DFT results

According to HSE06, Ta2MoCrN4 in P-6m2 has a density of states within about 0.2 eV of the Fermi energy of 0.330 states/eV per atom. At the PBEsol level, Sb2Zn3 in C2/m ((010) in-plane biaxial strain of -2.4%) shows a density of states within about 0.2 eV of the Fermi energy of 0.059 states/eV per atom, a strain-induced change in total energy of 9.085 meV per atom and a ⟨σ∥⟩ (tension positive) of -2.392 GPa. According to PBEsol+SOC, Os2U in Fd-3m (remark: doubtful) has a density of states within about 0.2 eV of the Fermi energy of 2.058 states/eV per atom, a max. atomic spin moment ms of 0.088 Bohr magnetons and a largest absolute orbital contribution to an atom's magnetic moment of 0.073 Bohr magnetons. At the PBEsol+SOC level, BaLuFe2O5 in P4/mmm (remark: doubtful: the k-mesh, or the interpolation on it, may be too coarse) shows a density of states within about 0.2 eV of the Fermi energy of 0.388 states/eV per atom.